Calculated properties

Task: estimate the r2SCAN result for tetragonal CaRu2P2 (I4/mmm) (at the lattice parameters of YbRu2P2).
Answer: mean nearest-neighbour (NN) spacing 2.476 Å and average nearest-neighbor distance at the 16-coordinate Ca site 3.122 Å

Task: estimate the r2SCAN result for trigonal BaTiP2S8 (P-3) ((0001) in-plane biaxial strain of +4.5%, no out-of-plane cell relaxation).
Answer: mean nearest-neighbour (NN) spacing 2.210 Å, shortest Ba–neighbor distance in the first coordination shell 3.516 Å and first-shell Ba bond distance (max.) 3.613 Å

Task: estimate the r2SCAN result for tetragonal Cu8Co (I4/mmm) (at the lattice parameters of Cu8Al).
Answer: mean nearest-neighbour (NN) spacing 2.547 Å and average nearest-neighbor distance at the 12-coordinate Co site 2.550 Å

Task: estimate the r2SCAN result for cubic MnGa4 (Im-3m) ((111) in-plane biaxial strain of +2%, no out-of-plane cell relaxation).
Answer: mean nearest-neighbour (NN) spacing 2.438 Å, shortest Ga–neighbor distance in the first coordination shell 2.413 Å and first-shell Ga bond distance (max.) 2.456 Å

Q: What does r2SCAN give for tetragonal RbAg2H2F (I4/mmm) (at the lattice parameters of RbK2H2F)?
A: The mean nearest-neighbour (NN) spacing is 2.056 Å and the average nearest-neighbor distance at the 6-coordinate Ag site is 2.725 Å.

Q: What does r2SCAN+D3(BJ) give for orthorhombic mercury selenide (Pnma) ((100) in-plane biaxial strain of -2.25%, no out-of-plane cell relaxation)?
A: The mean nearest-neighbour (NN) spacing is 2.551 Å, the shortest Se–neighbor distance in the first coordination shell is 2.551 Å and the first-shell Se bond distance (max.) is 2.622 Å.

Q: What does r2SCAN give for cubic LiNi7 (Fm-3m) (at the lattice parameters of PtNi7)?
A: The mean nearest-neighbour (NN) spacing is 2.517 Å and the average nearest-neighbor distance at the 12-coordinate Li site is 2.517 Å.

Q: What does HSE06 give for tetragonal Ag2CdZrS4 (I-42m) ((100) in-plane biaxial strain of -1.5%, no out-of-plane cell relaxation)?
A: The mean nearest-neighbour (NN) spacing is 2.457 Å, the shortest S–neighbor distance in the first coordination shell is 2.409 Å and the first-shell S bond distance (max.) is 2.540 Å.